Calculated properties

| crystal | space group | system | functional | remark | result |
|---|---|---|---|---|---|
| tetragonal ordered Al0.5Ga0.5Te | P4/mmm, #123 | 3 + 3 superlattice | DFT-PBEsol | - | mean density of states in a window of roughly ±0.4 eV centred on EF 0.418 states/eV per atom |
| orthorhombic BiAu4In2Sb | Amm2, #38 | 1 + 1 superlattice | DFT-PBEsol | - | mean density of states in a window of roughly ±0.4 eV centred on EF 0.373 states/eV per atom |
| monoclinic TaHfTeSSe2 | Pm, #6 | 1 + 1 superlattice | r²SCAN+rVV10 | - | mean density of states in a window of roughly ±0.4 eV centred on EF 0.428 states/eV per atom |
| Sc4InGaS2 | P-3m1 | 2 + 2 superlattice | DFT-r2SCAN | - | mean density of states in a window of roughly ±0.4 eV centred on EF 0.511 states/eV per atom |
| orthorhombic CoRhAg | Pmm2, #25 | - | DFT (LDA) | - | mean density of states in a window of roughly ±0.4 eV centred on EF 1.216 states/eV per atom; DOS spin polarization near EF -22.18 %; largest atomic spin magnetic moment 1.619 μB |
| CrFeIrPt | Pmm2 | 2 + 2 superlattice | DFT-r2SCAN | not the ground state | mean density of states in a window of roughly ±0.4 eV centred on EF 0.866 states/eV per atom; DOS spin polarization near EF 18.71 %; largest atomic spin magnetic moment 3.384 μB |
| trigonal SnAlTi6 | P-3m1, #164 | 2 + 2 superlattice | rSCAN | - | mean density of states in a window of roughly ±0.4 eV centred on EF 0.984 states/eV per atom |
| Zr8TeSe2S | P2/m | 2 + 2 superlattice | DFT (LDA) | - | mean density of states in a window of roughly ±0.4 eV centred on EF 0.600 states/eV per atom |
| cubic Cd6Zr | Fm-3m, #225 | - | DFT-PBEsol | - | mean density of states in a window of roughly ±0.4 eV centred on EF 0.844 states/eV per atom |
| trigonal ordered TiMg0.5Zn0.5Ga | P-3m1, #164 | 2 + 2 superlattice | DFT (LDA) | - | mean density of states in a window of roughly ±0.4 eV centred on EF 0.559 states/eV per atom |
| tetragonal Zr3Cd | I4/mmm, #139 | - | LAK | - | mean density of states in a window of roughly ±0.4 eV centred on EF 0.906 states/eV per atom |
| tetragonal Zr3ScP2 | I4mm, #107 | - | OFR2 | - | mean density of states in a window of roughly ±0.4 eV centred on EF 0.607 states/eV per atom |